compound  space group  functional  result
LiYbSn  #194  r²SCAN  average volume per atom 23.7 Å³/atom
CsK(ClO4)2  R-3m  HSE06  calculated energy gap 8.04 eV
Ag2MgSiSe4  #121  DD-r²SCANH with spin-orbit coupling  DD-r2SCANH minimum direct gap minus fundamental gap 0.00 eV
Rb4Th3O8  R-3m  PBE  crystal density 6.16 g/cm3; E_coh per atom 5.77 eV per atom
K2CuFeCl6  C2/m  r²SCAN+rVV10  crystal density 2.89 g/cm3; formation energy with respect to competing phases 11 meV/atom; E_coh per atom 3.42 eV per atom; Fermi-level density of states 0.29 per eV per atom
TlAuCl2  #140  r²SCAN  magnetization M 0.00 μB per atom
Cs4Cu4S5  #65  r²SCAN  magnetization M 0.00 μB per atom
EuO(OH)  #160  r²SCAN+rVV10  formation enthalpy -2.36 eV per atom
Sn2SeCl2  P-3m1  r²SCAN+rVV10  average volume per atom 28.3 Å³/atom
Cr5O12  #177  r²SCAN+U  crystal density 2.97 g/cm3; formation energy with respect to competing phases 114 meV/atom
Ba2MgBiSb  #26  HSE06  calculated energy gap 1.04 eV
LaPd5Al2  #139  PBE  formation enthalpy -0.88 eV per atom